Calculated properties

Ca2GaAlO5 in Ima2, No. 46 by r2SCAN meta-GGA → theoretical least direct gap 3.44 eV